First-principles data

Task: estimate the hybrid DFT (HSE06) result for ZrTi₂Pd₃GeSi₂ (Cm, monoclinic).
Answer: median energy of optical excitations 3.070 eV

Q: What does hybrid DFT (HSE06) give for Cu₂ZnSiSe₃Te (Cm, monoclinic)?
A: The calculated largest gap near EF is 1.354 eV and the calculated HOMO-LUMO gap is 1.354 eV.

Task: estimate the HISS+SOC result for the (100) surface of ZrTiZnGa (I-4m2) (8.3 Å film).
Answer: E_vac − EF 4.1 eV

Q: What does DFT (r2SCAN) give for a (001) slab of Pd₈GaGe₂ (Immm, orthorhombic) (thickness t = 17.4 Å)?
A: The average DOS within approximately ±0.2 eV of the Fermi level is 0.345 states/eV per atom.